Computed values

compound; symmetry; case; theory; calculated band gap [eV]; experiment
Ag1 Pt2 Sc1; P4/mmm; -; WC+SOC; 0.00; -
Ba1 Pd1 Sr1 Zn1; R3m; keeping the BaSrPdAl lattice; mBEEF; 0.00; -
NiAs-type PtSn; -; -; LAK; 0.00; band gap = 0 eV (B8_1, a metal, no gap)
In1 S1 Se1 Y1; R3m; -; HISS; 1.41; -
ordered CuIn0.5Ga0.5Se2; I-42m; -; mTASK; 0.58; -
ordered Ga0.75Al0.25N; I-42m; biaxial ε_∥ = +2.4%, (001) plane; DD-RSH-CAM; 3.77; Ga0.75Al0.25N (alloy, amorphous): optical gap = 4.1 eV (film, from transmission cutoff near 300 nm, UV-visible transmission)
Al4 Ir1 Mo2 Ru5; I4/mmm; -; HSE06; 0.00; -
ZrGa2-type TiAl2; -; -; r2SCAN; 0.00; -